DFT results

Calculations on a C atom (bonded to H and 2 C; one of 5 alike) of intact adsorbed aniline on Ru(0001), with a quarter layer of O in hcp hollows (2×2) (coverage 0.99 per nm²) with r²SCAN ΔSCF on r²SCAN+rVV10 geometries (remark: not checked against measurements) yield a core-level C 1s binding-energy shift (relative to C bonded to H and 2 C in gaseous aniline, a mean over 5 such atoms, after adding the adsorbate-free surface's work function) of -0.36 eV, an initial-state part of the C 1s shift (relative to C bonded to H and 2 C in gaseous aniline, a mean over 5 such atoms, after adding the adsorbate-free surface's work function) of 1.42 eV and a final-state (screening) part of the C 1s shift (relative to C bonded to H and 2 C in gaseous aniline, a mean over 5 such atoms, after adding the adsorbate-free surface's work function) of -1.78 eV. Calculations on a C atom (bonded to N and 3 C; one of 2 alike) of intact adsorbed SiH2(NHtBu)2 on clean (111) surface of copper (coverage 0.67 per nm²) with PBEsol ΔSCF on r²SCAN+rVV10 geometries (remark: not checked against measurements; a charge-transfer final state, so the main line may lie higher) yield a core-level C 1s binding-energy shift (relative to C bonded to N and 3 C in gaseous SiH2(NHtBu)2, after adding the adsorbate-free surface's work function) of -0.22 eV.